Calculations on bis(ethylcyclopentadienyl)ruthenium adsorbed on a full inhibitor layer of (tert-butyl)(dimethylamino)dimethylsilane (bound by SiMe2(tBu)(NMe2) + H* → SiC6H15* + C2H7N; 0.7 per nm²) on methylated amorphous SiO2 (a model of SiOCH), with 2.8 Si-CH3 and 1.4 OH per nm² (1.45 nm² cell) with HSE06-D3(BJ)//r²SCAN+rVV10 (remark: not checked against measurements; one patch of a glass that a learned potential made; the slab may have a lower form) yield a molecular adsorption energy (negative if bound) of -0.92 eV.

With HSE06 on r²SCAN geometries, we obtain for an O atom (neighbours Zn at 1.90 Å (which has 3 O), Zn at 1.95 Å (4 O), In at 2.08 Å (5 O); 2.34 Å from the defect) at interstitial H (charge 0; as H on metal; nearest metals Zn at 1.7 Å, Zn at 1.9 Å, In at 2.1 Å, In at 2.7 Å and Zn at 3.1 Å) in amorphous In-Zn oxide (In:Zn = 1:3) (remark: a learned potential made the glass; the structure isn't a minimum in HSE06; this form is never the stable one in HSE06) a net s spin on the atom (in its PAW sphere) of 0.004 electrons and a net p spin on the atom (in its PAW sphere) of 0.098 electrons.

Calculations on the reaction Si-N + HF → Si-F + H-N of one molecule with one Si-N bond in hydrogenated amorphous silicon carbonitride (SiCN:H) with 21% H (modelled as Si46N32C26H28) (at one 1.79 Å bond picked as typical, with the attacked Si bonded to 3 N and 1 C, and the leaving N to 3 Si at angles of 116° and 120° to the bond, at the transition state) with r²SCAN+rVV10 (remark: the glass is a bond-switching model; the attacked bond doesn't fully break; a higher saddle may lie on the way) yield a Bader charge of the attacked Si of 2.99 e, a Bader charge of the leaving N of -2.13 e, a Bader charge of the molecule's F of -0.82 e and a Bader charge of the transferred H of 0.56 e.

Calculations on an O atom (bonded to 2 In and 2 Zn; 2.90 Å from the defect) (the higher in coupling of 2 such) at an O vacancy holding two H (charge 0; as two H on metals; the missing O was bonded to 4 In; nearest metals In at 2.1 Å, In at 2.1 Å, In at 2.3 Å, In at 2.5 Å and In at 3.5 Å) in amorphous InZnO_x (In/Zn = 1/1) with DFT-r2SCAN (remark: such values missed their lab check; a learned potential made the glass; includes a lasting rearrangement of the glass; the sign means little, as η is near 1) yield a quadrupole coupling C_Q of ¹⁷O of 3.50 MHz and a field-gradient asymmetry η of 0.92.

With a mean-field microkinetic model on RPBE//rev-vdW-DF2 (worse than guessing on published processes), we obtain for thermally activated (plasma-free) ALD of NiAl on NiAl(110) exposing both Al and Ni, half-cycles in the order Ni(PF3)4, Al(CH3)3 (doses: 10 Pa for 2 s then 100 Pa for 10 s, with 5 s purges) (remark: this model missed its lab check; saturation is unsure, as dense layers rebuild the surface; no growth of NiAl, with solid C favoured; that may be false, as this functional puts deposition too far uphill; not yet steady) a net Al growth per cycle (300 °C) of 0.022 atoms/nm² and a net Ni growth per cycle (300 °C) of 0.00 atoms/nm².

With DD-RSH-CAM, we obtain for substitutional Co on the In site (Co_{In}) in wurtzite InN (remark: this method missed its lab check) an only stable charge of 0.00 e.

With BEEF-vdW on rev-vdW-DF2 geometries, we obtain for an ordered monolayer of the thiol C12H10S (R-SH → RS* + H*, R = biphenyl-4-yl, H* on a surface anion) on bare Cu2O(111) surface (areal density 3.23 nm⁻², 1-molecule supercell) (remark: not checked against measurements; a non-stoichiometric surface may be more stable; includes a rearrangement of the surface) a reaction energy per molecule (from the uncoated surface and the gas, negative if favourable) of -2.05 eV.

With scalar-relativistic r²SCAN, we obtain for an isolated neutral Ar–Cd atom pair (lowest state found, positive when the dipole vector (− to +) points toward Cd) a dipole moment (0.7 Å apart) of 1.18 D, a dipole moment (0.8 Å apart) of 1.07 D, a dipole moment (0.9 Å apart) of -0.06 D, a dipole moment (1 Å apart) of -1.16 D, a dipole moment (1.1 Å apart) of -2.14 D and a dipole moment (1.2 Å apart) of -2.98 D.

Calculations on (111) cleavage with S replacing Al atoms at the fracture plane in Al in Fm-3m (Γ_S = 3.63 nm⁻² (1 per 4 primitive 2D cells), cell charge q = 0, cleaved between atomic planes spaced by 2.30 Å) with DFT-r2SCAN yield a rigid separation energy (at a rigid opening of 2.2 Å) of 1.116 J/m² and a rigid separation energy (rigidly separated, far apart) of 1.265 J/m².

Calculations on the aqueous half-reaction [Ni(OH)(H2O)5]²⁺ + e⁻ ⇌ [Ni(OH)(H2O)5]⁺ with r²SCAN-D4/SMD//B3LYP-D4 with no outer waters and a literature proton hydration energy (remark: the same calculation in ωB97M-V/SMD missed its lab check; the method's mean absolute error on like measurements is 0.26 V; a ligand is largely a radical, so the oxidation state is only formal) yield a standard reduction potential vs SHE of 1.77 V.

With r²SCAN-D4//ωB97X-D3(BJ), we obtain for the gas-phase dissociative ionization e⁻ + SnH2(OMe)2 → SnH(OMe)2 + H⁺ + 2 e⁻ (remark: not checked against measurements) a thermochemical threshold energy at 0 K of 16.49 eV.

Calculations on the aqueous cleavage of the Si-N bond of Si(OH)3-NH2 (a cluster model of silicon nitride) by water (helped by HF) (3 further explicit waters, etchant at 1 mol/L, associative path) with ωB97M-V/SMD//B3LYP-D4 (remark: this method missed its lab check) yield a Gibbs energy of the reactant complex relative to the separated reactants (25 °C) of 3.3 kJ/mol, a Gibbs energy of the first transition state relative to the separated reactants (Si-O forms, 25 °C) of 13.5 kJ/mol, a Gibbs energy of the intermediate relative to the separated reactants (adduct, 25 °C) of -3.0 kJ/mol, a Gibbs energy of the second transition state relative to the separated reactants (Si-N breaks and H transfer, 25 °C) of 7.5 kJ/mol and a Gibbs energy of the product complex relative to the separated reactants (25 °C) of -59.5 kJ/mol.

With r²SCAN molecular dynamics, we obtain for one impact of a neutral 14 eV Ar atom on (0001) surface of graphite (polar angle of incidence 45°, impact parameters of 1.90 Å and 1.47 Å with respect to two first-layer C atoms, surface temperature 0 K, depth counted downward from the top host atom) (remark: one trajectory, not a mean) a kinetic energy of the projectile (at 46.1 fs) of 5.79 eV, a kinetic energy of the projectile (at 58.3 fs) of 6.13 eV, a kinetic energy of the projectile (at 70.2 fs) of 6.26 eV, a kinetic energy of the projectile (at 82 fs) of 6.31 eV, a kinetic energy of the projectile (at 93.7 fs) of 6.34 eV and a kinetic energy of the projectile (at 105.5 fs) of 6.34 eV.

Calculations on amorphous indium-tin oxide with a cation ratio of In:Sn = 1:1 with DFT-r2SCAN (remark: a learned potential made the glass; not checked against measurements) yield a mean electron effective mass of 0.204 m_e, an electronic dielectric constant of 4.38 and a density of 6.70 g/cm³.

With DFT-PBEsol, we obtain for the Al vacancy (V_{Al}) in Al3Ni5 in Cmmm (axes labelled so that a is shorter than b) (remark: the same calculation in r2SCAN missed its lab check on diffusion in compounds) a migration barrier (along b) of 2.14 eV, an activation energy of diffusion, formation plus migration (along b, stoichiometric crystal at 300 °C) of 3.66 eV, a migration barrier (along c) of 1.36 eV and an activation energy of diffusion, formation plus migration (along c, stoichiometric crystal at 300 °C) of 2.88 eV.

With harmonic transition-state theory on optB88-vdW//rev-vdW-DF2, we obtain for the reaction Al(CH3CH(CH2)CH3)2(iPr-amd)* → Al(CH3CH(CH2)CH3)2* + iPr-amd* on Al-terminated θ-CuAl2(001) (iPr-amd: N,N'-diisopropylacetamidinate) (remark: the same calculation in rev-vdW-DF2 missed its lab check on barriers) a log10 of the forward rate constant in s⁻¹ (200 °C) of 6.9, a log10 of the forward rate constant in s⁻¹ (300 °C) of 7.6, a log10 of the forward rate constant in s⁻¹ (400 °C) of 8.1, a log10 of the backward rate constant in s⁻¹ (300 °C, per site at unit coverages) of 5.0 and a log10 of the reaction probability per collision from the gas (300 °C) of -0.3.

With RPBE//rev-vdW-DF2, we obtain for the reaction CHCHCHCO* → CHCHCHC* + O* on Cu(111) an activation barrier from the adsorbed reactant of 1.66 eV.

Calculations on the bcc Mo(110) / D513 Cu2Al3(11-20) junction (sequence from the lowest layer up, 11:2 near-coincidence of surface cells, strains within 2.3%, 9° rotation between one crystal's close-packed rows and the next's) with DFT-r2SCAN (remark: this method missed its lab check; an idealized interface; a lower structure may exist) yield a work of adhesion (between the lower Mo and the upper Cu2Al3) of 3.38 J/m².

With ωB97M-V//ωB97X-D3(BJ), we obtain for the gas-phase dissociative electron attachment e⁻ + HI → I⁻ + H (remark: not checked against measurements) a thermochemical threshold energy at 0 K of 0.00 eV.

Calculations on an isolated neutral C–K atom pair (lowest state found, E(AB) − E(A) − E(B)) with scalar-relativistic MP2 (remark: not checked against measurements) yield an interaction energy (0.8 Å apart) of 73.51 eV, an interaction energy (0.9 Å apart) of 43.97 eV, an interaction energy (1 Å apart) of 26.86 eV, an interaction energy (1.1 Å apart) of 16.95 eV, an interaction energy (1.2 Å apart) of 11.13 eV and an interaction energy (1.3 Å apart) of 7.605 eV.

With DFT-r2SCAN, we obtain for InP (F-43m) with Mg on 3.7% of the In sites (7.3×10²⁰ cm⁻³) (periodic array of neutral dopants, at the undoped r2SCAN+rVV10 lattice, no spin-orbit coupling) (remark: the same calculation in HSE06 missed its lab check) a computed change in the band gap (undoped host with as many holes in jellium) of 0.014 eV, a rise of the absorption edge (undoped host with as many holes in jellium) of 0.373 eV, an optical effective mass (undoped host with as many holes in jellium) of 0.520 m_e and a unscreened plasma energy (undoped host with as many holes in jellium) of 1.39 eV.

With rev-vdW-DF2//r²SCAN+rVV10, we obtain for the etch step *MoOF + *F → MoOF2(g) (the Mo is an adatom, and takes F from the terrace) on Mo(110) with 0.9 F per nm² on its terrace (1.12 nm² cell) (remark: not checked against measurements) an activation barrier of 0.81 eV and a reverse barrier (from the adsorbed products) of 0.34 eV.

Calculations on interstitial F in ferroelectric LiTaO3 in R3c with DFT-HSE06 (remark: a lower state may be missing; the guest may have taken a host atom's site; a further charge may be stable; this method missed its lab check) yield a highest stable charge of 3 e.

Calculations on the removal of one surface atom as HfBr4(g) on bromine-modified amorphous HfO2 in which 5.0 out of 6.7 OH per nm² have been substituted by Br (1.20 nm² slab cell) with RPBE//r²SCAN+rVV10 (remark: not checked against measurements; a rebuilt layer, which a real surface needn't reach; an upper bound; one patch of a glass that a learned potential made) yield a removal energy (at the easiest site found, with any ligands taken from the surface) of 3.87 eV.

With r²SCAN+rVV10, we obtain for monoclinic (P21/c) ZrO2 with Y on 6.25% of the cation sites, Ga on 6.25% of the cation sites and compensating vacancies on 3.12% of the O sites (stress-free, one quasi-random Zr28Y2Ga2O62 cell) a mean Bader charge of Y of 2.24 e, a mean Bader charge of Zr of 2.68 e, a mean Bader charge of Ga of 2.00 e and a mean Bader charge of O of -1.34 e.

With r²SCAN-D4//ωB97X-D3(BJ), we obtain for the gas-phase ion-pair formation e⁻ + Si(CH2SiMe3)Cl3 → SiCl3⁻ + CH2SiMe3⁺ (rearranged) + e⁻ (remark: not checked against measurements) a thermochemical threshold energy at 0 K of 7.59 eV.

Calculations on the TiN/o-Hf0.5Zr0.5O2/TiN stack in short circuit ((001)-oriented Pca2_1 film, Ti-terminated (111) electrodes) (8 cation planes thick, ordered alloy, rock-salt TiN strained to fit the film, abrupt single-domain model, polarization counted from cubic fluorite, with 1/2 O added for each outermost cation at its top interface, polarized toward the top interface, planes counted from the interface that the polarization points away from) with r²SCAN+rVV10 (remark: not checked against measurements) yield a mean cation Bader charge in cation plane 1 of 2.19 e, a mean cation Bader charge in cation plane 2 of 2.67 e, a mean cation Bader charge in cation plane 3 of 2.67 e, a mean cation Bader charge in cation plane 4 of 2.67 e, a mean cation Bader charge in cation plane 5 of 2.67 e and a mean cation Bader charge in cation plane 6 of 2.67 e.

With r²SCAN+rVV10, we obtain for tetragonal (P42/nmc) Hf0.25Zr0.75O2 with Sr on 3.12% of the cation sites and compensating vacancies on 1.56% of the O sites (stress-free, one quasi-random Zr24Hf7SrO63 cell) (remark: the tetragonal cell is distorted, and is tetragonal only on average) an effective coordination number of Sr of 7.4, a mean bond length of Sr of 2.499 Å, an effective coordination number of Zr of 6.7, a mean bond length of Zr of 2.152 Å, an effective coordination number of Hf of 6.7 and a mean bond length of Hf of 2.135 Å.

Calculations on gaseous TeMe(NCO)⁻ (doublet, anion of: (isocyanato)(methyl)tellurium) with ωB97X-D3(BJ) yield a Hirshfeld charge on the Te atom of -0.16 e, a Hirshfeld charge on the methyl ligand of -0.12 e, a Hirshfeld charge on the isocyanato ligand of -0.72 e, a Hirshfeld spin population on the Te atom of 0.77, a Hirshfeld spin population on the methyl ligand of 0.04 and a Hirshfeld spin population on the isocyanato ligand of 0.20.

With ωB97M-V//ωB97X-D3(BJ), we obtain for the gas-phase dissociation Zr(MeCp)(OMe)⁺ → Zr(OMe)⁺ + MeCp (remark: not checked against measurements) a dissociation energy at 0 K of 4.88 eV.

With DFT (LDA), we obtain for SrTiO3 with the perovskite structure ((111) film at +0.5% biaxial strain, space group Cc, pseudocubic axes a ≤ b ≤ c) (remark: not checked against measurements) a lattice constant a of 3.860 Å, a lattice constant b of 3.861 Å, a lattice constant c of 3.861 Å, a volume per formula unit of 57.53 Å³, a mean bond angle at the anions that join octahedra of 170.3 degrees and a largest deviation of a cell angle from 90° of 0.4 degrees.

With LAK on r²SCAN geometries, we obtain for P-substituted SiGe (F-43m, 3.12% P occupancy on the Si site, 7.3×10²⁰ cm⁻³) (ordered alloy, neutral dopants in a periodic supercell, undoped r2SCAN lattice parameters, without SOC) (remark: the same calculation in HSE06 missed its lab check) a computed change in the band gap on doping (between the host-like band edges) of -0.008 eV.